Within PBE, monoclinic NbW3CN3 in Cm (-1.5% (001) biaxial strain) is found to have a density of states within about 0.2 eV of the Fermi level of 0.361 states/eV per atom, an energy relative to the unstrained cell of 13.02 meV/atom and a mean in-plane stress, positive in tension of -12.96 GPa.

A sheet of Cu2MnBr6 (+3% biaxial strain in its plane) was studied in PBE, where its ionization potential equals 6.1 eV.